- PbSe2 (space group #140): SOGGA lowest optical phonon frequency at Γ (imaginary shown as negative) -51.87 cm^-1
- GaVO4 (space group I-4): r²SCAN lowest optical phonon frequency at Γ (imaginary shown as negative) 83.04 cm^-1
- Ba6SrCa2Zn3 (space group Cmm2), +3% biaxial strain in the (001) plane, other dimensions held: PET-MAD-S 1.6 (machine-learned potential) lowest optical phonon frequency at Γ (imaginary shown as negative) 35.63 cm^-1
- tau-AlMn (space group #123): HSE03 (remark: doubtful) lowest optical phonon frequency at Γ (imaginary shown as negative) 249.3 cm^-1
- SnHf2SSe5 (space group #8), ε_[010] = +3%, uniaxial: rVV10 lowest optical phonon frequency at Γ (imaginary shown as negative) 37.86 cm^-1
- Bi3FeO (space group Pm-3m): MACE-MPA-0 (machine-learned potential) (remark: not the ground state) lowest optical phonon frequency at Γ (imaginary shown as negative) -151.7 cm^-1
- La2TiNbGe2 (space group P-4m2), +2% biaxial strain in the (001) plane, other dimensions held: MACE-MPA-0 (machine-learned potential) lowest optical phonon frequency at Γ (imaginary shown as negative) 63.25 cm^-1
- CH2ClF (space group #4), under 1 GPa: rVV10 lowest optical phonon frequency at Γ (imaginary shown as negative) 67.56 cm^-1
- Ga4BAs5 (space group I-4m2), -2% uniaxial strain along [100]: r²SCAN lowest optical phonon frequency at Γ (imaginary shown as negative) 64.05 cm^-1
- GaTiSi (space group #63), under 3 GPa: PET-OMat-S (machine-learned potential) lowest optical phonon frequency at Γ (imaginary shown as negative) 102.9 cm^-1
- Ag4CaP2 (space group #65), ε_biax = -0.8% in the (001) plane: GGA-PBEsol lowest optical phonon frequency at Γ (imaginary shown as negative) 79.12 cm^-1
- AgSrAsO4 (space group #63): GGA-PBEsol lowest optical phonon frequency at Γ (imaginary shown as negative) 34.74 cm^-1, average high-frequency dielectric constant 3.825, long-wavelength index of refraction (isotropic average) 1.956